DFT results

[PBEsol] InAl3N2As2 (P3m1), +1% biaxial strain in the (11-20) plane, other dimensions held: N(E) within ~0.2 eV of EF = 0.093 states/eV per atom, elastic strain energy = 2.507 meV atom⁻¹, average in-plane stress (tensile positive) = 2.232 GPa
[optPBE-vdW] tetragonal BaPtCuGe2 (I-4m2): N(E) within ~0.2 eV of EF = 0.579 states/eV per atom
[GAM] rhombohedral In2Al2NSb3 (R3m): N(E) within ~0.2 eV of EF = 0.174 states/eV per atom
[SOGGA] cubic Ca2PdAu (Fm-3m), (110) biaxial strain, ε = -0.5%: N(E) within ~0.2 eV of EF = 0.464 states/eV per atom, mean Fermi velocity ⟨vF⟩ = 6.922 10⁵ m/s, elastic strain energy = 0.395 meV atom⁻¹, average in-plane stress (tensile positive) = -0.526 GPa